PET-OMat-S (machine-learned potential) run on SnSi6Ge7 (R3), -0.8% biaxial strain in the (0001) plane finished: energy relative to the unstrained structure = 1.554 meV/atom, mean in-plane stress σ∥ (positive = tensile) = -1.364 GPa
MACE-MPA-0 (machine-learned potential) run on SnCo2Si (Imm2), -3% biaxial strain in the (100) plane finished: energy relative to the unstrained structure = 24.20 meV/atom, mean in-plane stress σ∥ (positive = tensile) = -8.806 GPa
MACE-MPA-0 (machine-learned potential) run on NbMoPt4Si6 (Pm), -0.5% uniaxial strain along [010] finished: energy relative to the unstrained structure = 0.192 meV/atom, uniaxial normal stress (compression negative) = -0.818 GPa
r²SCAN+rVV10 run on Ge2Ga2Te5 (P-3m1), +2.4% biaxial strain in the (0001) plane (remark: doubtful) finished: energy relative to the unstrained structure = 8.672 meV/atom
PET-OMAD-S (machine-learned potential) run on CoVSi (Pnma), +1% biaxial strain in the (001) plane, other dimensions held finished: energy relative to the unstrained structure = 3.417 meV/atom, mean in-plane stress σ∥ (positive = tensile) = 4.593 GPa
SevenNet-l3i5+D3(BJ) (machine-learned potential) run on Sn2TiS3Se3 (P3m1), -0.8% uniaxial strain along [1-100] finished: energy relative to the unstrained structure = 0.411 meV/atom, uniaxial normal stress (compression negative) = -0.729 GPa
DFT (PBE) run on AlGaAg2O4 (P-6m2), +1.6% biaxial strain in the (10-10) plane, other dimensions held finished: energy relative to the unstrained structure = 6.664 meV/atom, mean in-plane stress σ∥ (positive = tensile) = 5.690 GPa
PET-OMAD-S (machine-learned potential) run on Sn2PO4Cl (Ama2), +1.6% biaxial strain in the (001) plane, other dimensions held finished: energy relative to the unstrained structure = 2.456 meV/atom, mean in-plane stress σ∥ (positive = tensile) = 1.383 GPa